{"compound": "thermal ALD of Rh on Rh(111) from Rh(Me-amd)(CO)2, then chd", "system": "doses: 10 Pa for 2 s then 100 Pa for 10 s, with 5 s purges, Me-amd: N,N'-dimethylacetamidinate, chd: 1,3-cyclohexadiene", "method": "a mean-field microkinetic model on r2SCAN+rVV10//rev-vdW-DF2 (worse than guessing on published processes)", "remark": "this model missed its lab check; the model has no sink for the precursor's carbon, so any that stays limits growth; the slab's lower magnetic state isn't used; no growth of Rh; that may be false, as this functional puts deposition too far uphill; not yet steady", "net Rh deposition per ALD cycle at 100 °C [atoms/nm²]": 0.0066}